Simulation summary

Pd$_2$PtSc$_5$ (Fmmm, #69), neutral vacant palladium site, supercell of 32 atoms / hybrid DFT (HSE06) / DOS near E$_F$ (about ±0.4 eV): 0.794 states/eV per atom
Au$_3$CuNi$_2$Sn$_6$ (P-3m1, #164), neutral copper on the gold site (next to 1 Cu, 1 Ni and 6 Sn), supercell of 36 atoms / DFT (r2SCAN) / DOS near E$_F$ (about ±0.4 eV): 0.382 states/eV per atom
InSbSe$_4$ (P2/m, #10) / HSE06+D3(BJ) / DOS near E$_F$ (about ±0.4 eV): 0.421 states/eV per atom
Ta4Co7IrAl4 (Fd-3m), far pair / DFT-PBEsol / DOS near E$_F$ (about ±0.4 eV): 0.634 states/eV per atom / spin polarisation near the Fermi level: -20.46 % / total spin moment per cell: 13.83 Bohr magnetons / maximum spin magnetic moment on a single atom: 0.986 Bohr magnetons
CuPd$_{14}$Pt (Amm2, #38), neutral oxygen interstitial, supercell of 48 atoms / DFT-PBEsol / DOS near E$_F$ (about ±0.4 eV): 1.564 states/eV per atom
Hf3CuGa3 (C2/m), Zr substituting for Hf (9-fold site), 1 in 18 / hybrid DFT (HSE06) / DOS near E$_F$ (about ±0.4 eV): 0.444 states/eV per atom
FePd$_9$Zr$_2$ (P4/mmm, #123), vanadium on the zirconium site, sublattice concentration 1/4 / OFR2 / DOS near E$_F$ (about ±0.4 eV): 0.571 states/eV per atom / spin polarisation near the Fermi level: -3.73 % / total spin moment per cell: 9.906 Bohr magnetons / maximum spin magnetic moment on a single atom: 3.421 Bohr magnetons
CrMo$_5$N$_8$W$_2$ (P3m1, #156), carbon on the nitrogen site (site 5 of 8), dopant: C, 12.5% / hybrid DFT (HSE06) / DOS near E$_F$ (about ±0.4 eV): 0.332 states/eV per atom
C$_3$CoS$_6$Ta$_6$ (C2/m, #12) / hybrid DFT (HSE06) / DOS near E$_F$ (about ±0.4 eV): 0.200 states/eV per atom / spin polarisation near the Fermi level: -0.83 % / maximum spin magnetic moment on a single atom: 1.865 Bohr magnetons
C$_7$Si$_5$ (Pmm2, #25), bismuth on the silicon site (site 4 of 5), sublattice concentration 1/20 / HSEsol / DOS near E$_F$ (about ±0.4 eV): 0.117 states/eV per atom
Cu$_2$P$_2$Pr (P4/nmm, #129) / DFT (r2SCAN) / DOS near E$_F$ (about ±0.4 eV): 0.499 states/eV per atom / spin polarisation near the Fermi level: 61.01 % / maximum spin magnetic moment on a single atom: 2.043 Bohr magnetons
HfNb$_2$Ta$_2$ (R-3m, #166) / hybrid DFT (HSE06) / DOS near E$_F$ (about ±0.4 eV): 1.096 states/eV per atom
GaMn$_6$Sn$_5$Zr (P-6m2, #187), neutral vacant tin site (site 1 of 4), supercell of 39 atoms / DFT-PBEsol / DOS near E$_F$ (about ±0.4 eV): 0.729 states/eV per atom / spin polarisation near the Fermi level: -5.15 % / maximum spin magnetic moment on a single atom: 2.436 Bohr magnetons
Ta5Nb2C7 (R-3m), B substituting for C (site 2 of 4), 14.3% B / rMS-RPBEl / DOS near E$_F$ (about ±0.4 eV): 0.320 states/eV per atom
MoNb$_4$TaW$_{10}$ (Amm2, #38) / SOGGA / DOS near E$_F$ (about ±0.4 eV): 0.472 states/eV per atom
Fe$_2$NiW (I-4m2, #119), manganese on the tungsten site, sublattice concentration 1/8 / DFT (r2SCAN) / DOS near E$_F$ (about ±0.4 eV): 0.724 states/eV per atom / spin polarisation near the Fermi level: -27.32 % / total spin moment per cell: 32.5 Bohr magnetons / maximum spin magnetic moment on a single atom: 3.278 Bohr magnetons
Y3Au4Si4 (Immm) / DFT-PBEsol / DOS near E$_F$ (about ±0.4 eV): 0.377 states/eV per atom
MgSrZn (P31m, #157), neutral vacant magnesium site, supercell of 27 atoms / DFT (r2SCAN) / DOS near E$_F$ (about ±0.4 eV): 0.737 states/eV per atom
VAu2 (Cmcm) / DFT-PBEsol / DOS near E$_F$ (about ±0.4 eV): 1.037 states/eV per atom / spin polarisation near the Fermi level: 64.33 % / maximum spin magnetic moment on a single atom: 1.468 Bohr magnetons
PtPdNi2 (R-3m), Co substituting for Ni (next to 9 Ni and 3 Pd), 25% Co / AM05 / DOS near E$_F$ (about ±0.4 eV): 1.433 states/eV per atom / spin polarisation near the Fermi level: -44.43 % / total spin moment per cell: 4.313 Bohr magnetons / maximum spin magnetic moment on a single atom: 1.845 Bohr magnetons
AuGa$_2$Sc$_4$Zn (R-3m, #166) / v2-sregTM / DOS near E$_F$ (about ±0.4 eV): 0.692 states/eV per atom
Ag15InSn4 (P4/mmm), neutral Sn-on-Ag antisite (site 4 of 6), 40-atom cell / DFT (r2SCAN) (remark: doubtful) / DOS near E$_F$ (about ±0.4 eV): 0.332 states/eV per atom
La2AgBi (P4/mmm), Cu substituting for Ag, 1 in 8 / optB88-vdW / DOS near E$_F$ (about ±0.4 eV): 0.837 states/eV per atom
W (Pm-3n, #223) / WC / DOS near E$_F$ (about ±0.4 eV): 0.444 states/eV per atom
ordered Sn$_{0.25}$Ge$_{0.75}$ (R3m, #160), neutral vacant germanium site (site 3 of 6), supercell of 32 atoms / r2SCAN+SOC / DOS near E$_F$ (about ±0.4 eV): 0.135 states/eV per atom
AlGaNbTi (Pmmm, #47), tin on the aluminum site, sublattice concentration 1/8 / r2SCAN+SOC / DOS near E$_F$ (about ±0.4 eV): 0.513 states/eV per atom
CHfNZr (P3m1, #156), phosphorus on the carbon site (site 1 of 3), dopant: P, 16.7% / hybrid DFT (HSE06) / DOS near E$_F$ (about ±0.4 eV): 0.201 states/eV per atom
EuNiSi2 (Cmcm), Hf substituting for Eu, 1 in 8 / DFT-PBEsol (remark: not the ground state) / DOS near E$_F$ (about ±0.4 eV): 1.612 states/eV per atom / spin polarisation near the Fermi level: 75.06 % / total spin moment per cell: 47.12 Bohr magnetons / maximum spin magnetic moment on a single atom: 6.596 Bohr magnetons
MgZrAu6 (C2/m), Ti substituting for Zr, 1 in 4 / hybrid DFT (HSE06) / DOS near E$_F$ (about ±0.4 eV): 0.299 states/eV per atom
N$_6$NbTiZr$_4$ (P3m1, #156) / HISS / DOS near E$_F$ (about ±0.4 eV): 0.307 states/eV per atom
CNSi$_2$Ti$_4$ (P-3m1, #164), gallium on the silicon site, sublattice concentration 1/8 / r2SCAN+D3(BJ) / DOS near E$_F$ (about ±0.4 eV): 0.389 states/eV per atom
ordered Zr$_{0.4}$Ti$_{0.6}$C (R-3m, #166), neutral vacant carbon site (site 2 of 3), supercell of 40 atoms / HSE03 / DOS near E$_F$ (about ±0.4 eV): 0.153 states/eV per atom